Computed values

LiPb2BrCl4 (C2/m) was studied in HSE06 hybrid DFT, where its calculated minimum vertical gap between the valence and conduction bands equals 4.14 eV, its calculated band-gap energy (incl. SOC) equals 3.34 eV and its calculated direct band gap with SOC equals 3.40 eV.